DFT results

Within HSE06, the monoclinic LaNb2O6 (110) surface (space group C2/m, #12) (14.7 Å slab) (remark: doubtful: it includes the strain energy of another functional's geometry) is found to have a surface energy γ of 0.5 J/m2.